When IrRu₅ (space group Cmmm, no. 65) (at p = 3 GPa) is calculated with r²SCAN, the longest Ru–X distance (X = first-shell neighbor) is 2.686 Å and the relative volume variation is -0.855 %.